| formula | system | theory | remark | solute energy at the fracture surface, left in place after cleavage, relative to substitutional solution in bulk Ru (negative = segregates) [eV] |
|---|---|---|---|---|
| zinc at the (101̄3)[12̄10] symmetric tilt grain boundary in hcp ruthenium | one segregated atom for every 0.67 nm² of boundary | r2SCAN | not checked against measurements; the host has moments that may be an artifact | -1.61 |